Simulation summary

According to DFT (r2SCAN), a (0001) slab of ThNF (R-3m) has a specific surface energy of 0.43 J m-2. At the DFT-PBE level, the (010) surface of La8In2N5 (Cmmm) shows a specific surface energy of 0.39 J m-2. At the HISS level, thortveitite-type Ca2As2O7 shows a band gap calculated with HISS of 6.79 eV and an offset of the lowest direct gap above the band gap calculated with HISS of 0.00 eV. At the DFT (r2SCAN) level, a (211) slab of OsAl12 (Im-3) shows a specific surface energy of 1.19 J m-2.